{"compound": "triclinic C22H22N4", "space_group": "P-1, No. 2", "method": "r²SCAN+rVV10", "electron mass (at 5° from [1−10]) [m_e]": 2.9, "electron mass (at 6° from [110]) [m_e]": 7.2, "electron mass (at 5° from the normal to the ab plane) [m_e]": 42}